First-principles data

* reaction AlH2(dmap)* → AlH2* + dmap* on Cu(111), dmap: 1-dimethylamino-2-propoxide: optB88-vdW//rev-vdW-DF2 (remark: this method puts whole depositions too far uphill) reaction energy with each species adsorbed separately 1.27 eV